r2SCAN+D3(BJ) predicts that IrRhAl2 (Cmme) has a DOS within ~0.2 eV of EF of 0.459 states/eV per atom.
HSEsol predicts that Pt7Ni2 (#162) (at 7.5 GPa) has a DOS within ~0.2 eV of EF of 0.487 states/eV per atom, a spin polarisation near the Fermi level of -4.48 % and a maximum atom-resolved spin moment of 1.427 Bohr magnetons.
LDA (VWN) predicts that BaCuAlSi2 (I-4m2) has a DOS within ~0.2 eV of EF of 0.230 states/eV per atom.
HSE gives L12 AuNi3 a DOS within ~0.2 eV of EF of 0.577 states/eV per atom, a spin polarisation near the Fermi level of -73.59 % and a maximum atom-resolved spin moment of 0.883 Bohr magnetons.
HSE gives HfCdNAs (#166) a DOS within ~0.2 eV of EF of 0.307 states/eV per atom.
r²SCAN predicts that Sr2Fe2OSe2F2 (#139) (at 12 GPa) (remark: doubtful: two programs disagree under PBEsol) has a DOS within ~0.2 eV of EF of 0.238 states/eV per atom and a spin polarisation near the Fermi level of -86.30 %.
r²SCAN predicts that CdTi2Mo (#123) has a DOS within ~0.2 eV of EF of 0.864 states/eV per atom, an avg. Fermi velocity vF of 3.060 10⁵ m/s, a directionally averaged bare plasma frequency of 3.869 eV, a Drude ħω_p (ab-plane component) of 3.898 eV, an orientationally averaged ρλ figure of merit of 12.54 10⁻¹⁶ Ω m² and a resistivity–mean free path product in the basal plane of 12.30 10⁻¹⁶ Ω m².
HSE gives B2 CoHf (lattice parameters set to CoIn values) a DOS within ~0.2 eV of EF of 0.251 states/eV per atom, a spin polarisation near the Fermi level of 76.33 % and a maximum atom-resolved spin moment of 1.745 Bohr magnetons.
GGA-PBEsol predicts that Cu3Ni (#221) has a DOS within ~0.2 eV of EF of 0.574 states/eV per atom, an avg. Fermi velocity vF of 4.181 10⁵ m/s, a Voigt–Reuss–Hill shear modulus of 61.63 GPa, an isotropic Young's modulus in the Voigt–Reuss–Hill (VRH) scheme of 166.7 GPa, an elastic tensor component C11 of 228.4 GPa and an elastic tensor component C12 of 167.4 GPa.
SOGGA gives Ca2IrZn6 (#164) (remark: doubtful) a DOS within ~0.2 eV of EF of 0.328 states/eV per atom.
GGA-PBEsol gives Sc3Ru2Cu (#123) (lattice parameters set to Ti3Ru2Cu values) a DOS within ~0.2 eV of EF of 0.541 states/eV per atom, a directionally averaged bare plasma frequency of 5.460 eV, a Drude ħω_p (ab-plane component) of 5.116 eV, a c-axis Drude plasma frequency of 6.091 eV, an orientationally averaged ρλ figure of merit of 9.795 10⁻¹⁶ Ω m² and a resistivity–mean free path product in the basal plane of 11.08 10⁻¹⁶ Ω m².
LDA gives YPd2Zn (#225) a DOS within ~0.2 eV of EF of 0.538 states/eV per atom and an avg. Fermi velocity vF of 6.791 10⁵ m/s.
GGA-PBEsol predicts that Ge5Sn (#119) has a DOS within ~0.2 eV of EF of 0.049 states/eV per atom.
LDA gives LiTi2C (#160) a DOS within ~0.2 eV of EF of 0.860 states/eV per atom and an avg. Fermi velocity vF of 2.009 10⁵ m/s.
HSE predicts that Nb7Cu (#123) has a DOS within ~0.2 eV of EF of 0.728 states/eV per atom.
optB88-vdW gives L12 Ni3Fe (#221) a DOS within ~0.2 eV of EF of 0.810 states/eV per atom, an avg. Fermi velocity vF of 2.693 10⁵ m/s, a spin polarisation near the Fermi level of -62.33 % and a maximum atom-resolved spin moment of 2.833 Bohr magnetons. Experimentally, it has an ordered moment of 3.1 μB (single crystal, for Fe, 300 K, atomically ordered, neutron scattering).
TM gives BaAu2P2 (#139) a DOS within ~0.2 eV of EF of 0.222 states/eV per atom.
HSE predicts that Ti3TaIn2 (P4/mmm) (at 5 GPa) has a DOS within ~0.2 eV of EF of 0.327 states/eV per atom.
r²SCAN predicts that Mo6RuCu (#200) has a DOS within ~0.2 eV of EF of 1.054 states/eV per atom.
r²SCAN gives NaMoCl6 (#148) (under uniaxial strain of +1% in the [0001] direction) a DOS within ~0.2 eV of EF of 0.597 states/eV per atom, a spin polarisation near the Fermi level of 100 %, a maximum atom-resolved spin moment of 0.838 Bohr magnetons, a strain energy of 0.148 meV atom⁻¹ and a uniaxial stress (tension positive) of 0.202 GPa.
r2SCAN+SOC gives Nb2Cr3Mo (#166) (+0.5% (0001) biaxial strain) a DOS within ~0.2 eV of EF of 1.078 states/eV per atom, a strain energy of 0.721 meV atom⁻¹ and a direction-averaged in-plane stress σip (positive for tension) of 1.416 GPa.
GGA-PBEsol predicts that IrAgCu3 (#8) (+2.4% (001) biaxial strain) has a DOS within ~0.2 eV of EF of 0.566 states/eV per atom, a strain energy of 16.86 meV atom⁻¹ and a direction-averaged in-plane stress σip (positive for tension) of 7.990 GPa.
HSE predicts that sodium ozonide (#4) (under uniaxial strain of +0.5% in the [001] direction) (remark: doubtful: it relaxed to a cell whose proportions differ from the given one's by over 8%) has a DOS within ~0.2 eV of EF of 0.510 states/eV per atom, a strain energy of 0.048 meV atom⁻¹ and a uniaxial stress (tension positive) of 0.151 GPa.
AM05 gives Ni5GaAs (#123) a DOS within ~0.2 eV of EF of 0.229 states/eV per atom.
HSE predicts that AuInTe4 (#12) ((001)-plane biaxial strain: +3%, cell clamped out of plane) has a DOS within ~0.2 eV of EF of 0.112 states/eV per atom, a strain energy of 12.52 meV atom⁻¹ and a direction-averaged in-plane stress σip (positive for tension) of 1.960 GPa.
MS2 predicts that Sc3RhGa2 (#123) has a DOS within ~0.2 eV of EF of 0.457 states/eV per atom.
GGA-PBEsol predicts that V2Pd (#129) has a DOS within ~0.2 eV of EF of 0.872 states/eV per atom, a Voigt–Reuss–Hill shear modulus of 53.64 GPa, an isotropic Young's modulus in the Voigt–Reuss–Hill (VRH) scheme of 147.8 GPa, an elastic tensor component C11 of 270.3 GPa, an elastic tensor component C12 of 162.4 GPa and an elastic tensor component C13 of 172.7 GPa.
GGA-PBEsol predicts that TaW2N3 (#8) has a DOS within ~0.2 eV of EF of 0.425 states/eV per atom, a Voigt–Reuss–Hill shear modulus of 204.6 GPa, an isotropic Young's modulus in the Voigt–Reuss–Hill (VRH) scheme of 522.4 GPa, a directionally averaged bare plasma frequency of 6.097 eV, an orientationally averaged ρλ figure of merit of 7.707 10⁻¹⁶ Ω m² and a Poisson's ratio (Voigt–Reuss–Hill average) of 0.277.
AM05+SOC predicts that HfTiWPd (#99) (lattice parameters set to HfTiNbPd values) has a DOS within ~0.2 eV of EF of 0.745 states/eV per atom and an avg. Fermi velocity vF of 3.590 10⁵ m/s.
GGA-PBEsol gives PtAg4Sn (C2/m) (remark: doubtful) a DOS within ~0.2 eV of EF of 0.303 states/eV per atom.
SCAN+rVV10 gives CaRhPtO6 (#149) a DOS within ~0.2 eV of EF of 0.217 states/eV per atom, a spin polarisation near the Fermi level of -88.31 % and a maximum atom-resolved spin moment of 0.997 Bohr magnetons.
GGA-PBEsol gives MoRu3RhAl3 (#38) a DOS within ~0.2 eV of EF of 0.269 states/eV per atom, a Voigt–Reuss–Hill shear modulus of 120.3 GPa, an isotropic Young's modulus in the Voigt–Reuss–Hill (VRH) scheme of 309.7 GPa, a Poisson's ratio (Voigt–Reuss–Hill average) of 0.287, a longitudinal wave velocity of the polycrystalline aggregate of 6.705 km s⁻¹ and a shear sound speed (polycrystalline) of 3.667 km s⁻¹.